Simulation summary

crystal & symmetry & system & functional & IP [eV] \\
\hline
ScY$_2$N$_3$ & Immm & (010) face, d$_{slab}$ = 7.1 Å & MS-PBEl & 3.1 \\